{"formula": "Nb5In2", "sg": "C2/m", "case": "(100) surface, 14.9 Å film", "xc": "r2SCAN", "density of states within about 0.2 eV of the Fermi level [states/eV per atom]": 0.765}